Calculated properties

- cubic MnCoAs (space group F-43m): r2SCANh net magnetization 0.02 μ_B/atom